Computed values

compound & symmetry & case & theory & remark & result \\
\hline
monoclinic ZrO2 & P21/c & Nb on Zr's site next to interstitial H, charge -1, spin 1/2, about C1 symmetry, nucleus: O with 2 Zr at 2.02 to 2.10 Å, 1 Nb at 2.10 Å and 1 H at 2.13 Å, 2.1 Å from the atom with the most spin & r2SCAN on HSE06 geometries & - & e²qQ/h for ¹⁷O -1.88 MHz; Voronoi spin population of the atom 0.032 electrons \\
cubic yttrium sesquioxide & Ia-3, No. 206 & (N_O + V_Y) complex, charge 0, C1 symmetry, local vibrational mode: the only one, mainly a stretch of O-N & r²SCAN & its lab check passed, but had no case like this & harmonic vibrational wavenumber 1433 cm⁻¹; harmonic frequency ω with nitrogen-15 substituted for the defect's nitrogen-14 atom 1407 cm⁻¹; ω_harm (¹⁶O→¹⁸O, one O at 1.26 Å from defect N) 1397 cm⁻¹ \\
α-cristobalite SiO2(101) slab with single (Q3) silanols at a coverage of 4.9 nm⁻² & - & W atom (in F4H3N2W; bonded to 4 F and 2 N, and to O of the surface) of the adsorbed product of the step O-WF5* + N2H4 → O-WF4(NHNH2)* + HF (earlier: WF6 binds at O-H and loses F as HF), at a coverage of 0.61/nm² & r2SCAN+rVV10 & the product may have lower forms & W-F bond length (min) 1.86 Å; longest W-F bond distance 1.94 Å; W-N bond length (min) 1.94 Å; longest W-N bond distance 2.17 Å; r(W_ads–O_surf) 1.86 Å; height h above the top non-H atom of the adsorbate-free slab 1.8 Å \\
one Ne atom on free-standing pristine monolayer InSe & - & - & rev-vdW-DF2 on r2SCAN+rVV10 geometries & r2SCAN+rVV10 missed its lab check on the few such cases measured; partly strain, at r2SCAN+rVV10's lattice constant & permeation transition-state energy relative to the gas phase 2.35 eV; penetration barrier relative to the physisorption minimum 2.37 eV; barrier height from the potential well within the aperture to the top of the permeation energy profile 1.41 eV \\
alpha-quartz germanium(IV) oxide & - & Al_Ge, charge +1, spin 1, about C2 symmetry, nucleus: Ge with 4 O at 1.73 to 1.76 Å, 4.02 Å from the atom with the most spin, mean of 2 alike & r2SCAN on HSE06 geometries & - & nuclear quadrupole coupling constant C_Q of ⁷³Ge -15.4 MHz; Voronoi spin population of the atom -0.001 electrons \\
CH3CH* → CH3C* + H* on Al/Cu-terminated θ-CuAl2(101) & - & - & r2SCAN+rVV10//rev-vdW-DF2 & the same calculation in rev-vdW-DF2 missed its lab check & forward activation barrier from the adsorbed reactant 1.09 eV \\
vapor-phase ligand metathesis of Sn(CH3)Cl with Al(CH3)3 giving Sn(CH3)2 and Al(CH3)2Cl & - & - & collision-limit rate theory on ωB97M-V//ωB97X-D3(BJ) & not checked against measurements; no saddle was found, and the real rate may be far lower & log10 of an upper limit on the rate constant (cm³ molecule⁻¹ s⁻¹) at 100 °C in the high-pressure limit -9.5; log10 of an upper limit on the rate constant (cm³ molecule⁻¹ s⁻¹) at 200 °C in the high-pressure limit -9.5; log10 of an upper limit on the rate constant (cm³ molecule⁻¹ s⁻¹) at 300 °C in the high-pressure limit -9.5; log10 of an upper limit on the rate constant (cm³ molecule⁻¹ s⁻¹) at 400 °C in the high-pressure limit -9.5 \\
a-In-Zn-O (cation ratio In:Zn = 2:1) & - & O atom (neighbours Zn at 1.97 Å (which has 4 O), Zn at 1.98 Å (4 O), In at 2.06 Å (4 O), In at 2.35 Å (6 O)), quenched structure 5, no defects, broadening of 1 eV, energy axis shifted so the ZnO peak matches experiment & LAK with a full core hole on r2SCAN geometries & such values missed their lab check; a learned potential made the glass & onset energy of the oxygen K-edge NEXAFS spectrum at the 0.25 Mb level 531.16 eV; intensity-weighted mean energy of the O K-edge absorption (528–548 eV) 538.56 eV; energy of the 1st of 2 peaks in the oxygen K-edge X-ray absorption spectrum 535.3 eV; energy position of oxygen K-edge XANES peak 2 of 2 539.0 eV \\
interstitial hydrogen close to the interface between Al2SiO5 and GaN(0001) & - & 2.5 Å into the amorphous Al2SiO5 from interface 1, the Ga face, (0001), of GaN against Al2SiO5, bonded to 1 O at charge +1, bonded to 1 Al + 1 Si at charge -1, Fermi level at the VBM of GaN, against H2 molecules & r²SCAN & one site in one model; not checked against measurements & defect formation energy E_f for q = +1 -1.99 eV; defect formation energy E_f for q = 0 2.50 eV \\
SiO2 on the polar faces of 4H-SiC & - & O atom (bonded to 1 Si at 1.60 Å and 1 Sb at 2.01 Å with an angle of 112°; bonded to the added Sb; 2.9 Å into the amorphous SiO2 from the interface at the Si face (0001) of 4H-SiC) at a Si dangling bond (backed by three O) with Sb in place of the Si (charge 0; 4.8 Å into the amorphous SiO2 from the interface at the Si face (0001) of 4H-SiC) in a stack & HSE06 ΔSCF & atoms' shifts narrowly missed their lab check; one small model of the interface & ΔBE(O 1s) vs. the interior mean of defect-free amorphous SiO2 -1.20 eV \\
As substituting for Ga near the interface of HfO2 on GaAs(110) & - & interface 2 (HfO2 at the lower (110) face of GaAs), 1.1 Å into GaAs, bonded to 3 As + 1 O & HSE & one site in one model & total spin magnetisation in charge state 0 0.00 μB; length of the shortest bond formed by the As atom, with As, in the 0 charge state 2.442 Å; IAO charge on the arsenic atom (q = 0) 0.13 e \\
cubic tantalum(IV) carbide & Fm-3m, No. 225 & I at a vacancy trap on the Ta sublattice, I uptake from HI with H2 evolution, at a site bordered by 6 C, counting the cost of creating the vacancy by moving one Ta to its elemental phase & PBEsol on rescaled r2SCAN geometries & not checked against measurements & energy of solution ΔE_sol (ZPE not included) 9.43 eV; energy of solution corrected for zero-point vibrations using r2SCAN frequencies 9.45 eV \\
a-Si2N2O slab carrying 1.7 NH2, 3.4 OH and 3.4 NH per nm² of surface & - & etch step (*N)(*O)2SiF + HCl(g) → (*N)(*O)SiClF + *OH (HCl breaking the Si-O back bond), reactive Si (initial bond lengths to F, O, O, N of 1.59, 1.62, 1.62, 1.70 Å), scission of the 1.62 Å bond, 1.18 nm² supercell & transition-state theory on RPBE//r2SCAN+rVV10 & r2SCAN+rVV10 missed its lab check on barriers; a proton is already shared or passed in the adsorbed state; its edge-sharing tetrahedra may be unusually reactive; one patch of a glass that a learned potential made; one site of one small amorphous model; the surface is metastable, as it has a lower form & log10 of the rate constant in s⁻¹ for reaction from the adsorbed state at 25 °C -13.5; log10 of the rate constant in s⁻¹ for reaction from the adsorbed state at 250 °C -2.2 \\
HfO2:(Sc,V) in the polar Pca2₁ phase, on 3.12% and 3.12% of cation sites respectively & - & fully relaxed Hf30ScVO64 supercell, one special quasi-random structure & r2SCAN+rVV10 & - & ECN of Sc 6.6; d_mean(Sc), bond length 2.154 Å; ECN of Hf 6.7; d_mean(Hf), bond length 2.126 Å; ECN of V 4.9; d_mean(V), bond length 1.856 Å \\
bixbyite diindium trioxide & - & (Ga_In + N_O) complex, charge +3, spin 1, on the In site with 6 O at a mean 2.19 Å, about C1 symmetry, nucleus: In with 6 O at 2.09 to 2.44 Å, 3.3 Å from the atom with the most spin & DD-PBE0 on HSE06 geometries & the ground state is unsure & quadrupolar coupling constant C_Q of ¹¹⁵In 209 MHz; Voronoi spin population of the atom 0.008 electrons \\
SiH3N(CH3)2 adsorbed on Si-terminated tetragonal MoSi2(112) precovered with 8.1 CO per nm² & - & 1.24 nm² cell & optB88-vdW//rev-vdW-DF2 & the same calculation in rev-vdW-DF2 missed its lab check on clean surfaces; the surface itself rearranges; the layer rearranges into a lower form than its reference; the layer has a lower arrangement that the search missed; may include a further rebuilding of the surface; it binds differently on the clean surface & adsorption energy penalty vs. the clean surface (positive = weaker binding) 0.75 eV \\
isolated Hf adatom on Zn(0001) & - & - & transition-state theory on PBEsol with r2SCAN+rVV10's prefactor & the same calculation in r2SCAN+rVV10 missed its lab check on barriers & adatom hop rate per path along the easy diffusion direction at 25 °C 0.052 s⁻¹; adatom hop rate per path along the easy diffusion direction at 100 °C 32 s⁻¹; adatom hop rate per path along the easy diffusion direction at 250 °C 47000 s⁻¹; adatom hop rate per path along the easy diffusion direction at 400 °C 2.7e+06 s⁻¹ \\
amorphous mixed oxide of indium, gallium and zinc in the atomic proportions 5:1:6 & - & O atom (bonded to 1 In, 1 Ga and 1 Zn at 1.84 to 2.15 Å), pristine structure from quench run 6 & HSE06 on r2SCAN geometries & such values missed their lab check; a learned potential made the glass & C_Q(¹⁷O) 3.20 MHz \\
a free-standing (101) film of 2 cation layers cut from tetragonal (P42/nmc) Hf0.5Zr0.5O2 & - & indexed on a 3.6 × 3.6 × 5.2 Å cell, Hf and Zr in alternate planes, with 4 × (O replaced by 2 F) on each face per 45 Å² cell & r2SCAN+rVV10 & not checked against measurements; the film left that phase as it relaxed, and what it became depends on the search & average bond length in cation layer 1 from the surface with the higher vacuum level 2.086 Å; average bond length in cation layer 2 from the surface with the higher vacuum level 2.085 Å \\
cubic trinickel aluminide & Pm-3m, No. 221 & randomly located nickel vacancy defects (V_Ni), 4% Ni-site defects, equivalent to 2.9 in every 100 lattice sites, spins initialized ferromagnetically & LDA on PBEsol geometries & any ferromagnetism of this host is weak, and may not be real & site-averaged absolute magnetic moment 0.07 μB; largest local magnetic moment magnitude 0.14 μB \\
amorphous HfO2 on amorphous InGa3Zn2O8 & - & In atom (bonded to 4 O at 2.06 to 2.49 Å and 1 N at 2.17 Å; bonded to the added N; 6.0 Å into the amorphous InGa3Zn2O8 from the other interface) at an O vacancy with added N (charge 0; spin moment 1 μB; 6.4 Å into the amorphous InGa3Zn2O8 from the interface) in a stack & HSE06 ΔSCF & atoms' shifts narrowly missed their lab check; one small model of the interface; the mean of any spin-split line & In 3d BE shift vs. the same atom without the defect -0.15 eV \\
the aqueous cleavage of the Si-O bond of Si(OSiH3)(OH)2-OSiH3 (a cluster model of SiO2) by water & - & 6 further explicit waters, in pure water, associative path & r2SCAN-D4/SMD//B3LYP-D4 & this method missed its lab check & free energy of the pre-reaction complex with respect to the isolated reactants at 25 °C 2.7 kJ mol⁻¹; G(first intermediate, adduct) − G(separated reactants) at 25 °C 58.7 kJ mol⁻¹; G(TS2) − G(separated reactants) for H transfer at 25 °C 64.1 kJ mol⁻¹; ΔG of the second intermediate vs. separated reactants (adduct, 25 °C) 65.0 kJ mol⁻¹; Gibbs energy ΔG of the post-reactive complex relative to the reactants at infinite separation (25 °C) 16.2 kJ mol⁻¹ \\
orthorhombic titanium disilicide & Fddd, No. 70 & S_i, S on the Si site with the host atom pushed off it, p(H2S) = p(H2) = 1 bar, assuming no compound formation & PBEsol on rescaled r2SCAN geometries & not checked against measurements; the lowest interstitial has a host atom off its site, which may take a high barrier to reach & log₁₀ solubility of S (S/host atomic ratio) at 400 °C -20.3; log₁₀ solubility of S (S/host atomic ratio) at 800 °C -13.3 \\
orthorhombic rhodium monosilicide & Pnma, No. 62 & manganese impurity atoms dissolved, Δμ_i ≤ 0 and vacancy E_f ≥ 0 as the only bounds on the rich limits, no limits from other compounds & RPBE on r2SCAN geometries & the same calculation in r2SCAN missed its lab check; this route is in doubt & equilibrium E_a for Rh-vacancy-assisted diffusion from the ground-state site, Rh-rich 5.72 eV; equilibrium E_a for Rh-vacancy-assisted diffusion from the ground-state site, Si-rich 3.59 eV \\